[scalar-relativistic MP2] neutral He atom interacting with a neutral Mg atom in vacuum, lowest state identified, atoms colliding head-on, vs. initial relative kinetic energy (remark: not checked against measurements): minimum interatomic separation R_min in a collision at 1000 eV = 0.1528 Å, minimum interatomic separation R_min in a collision at 3000 eV = 0.0742 Å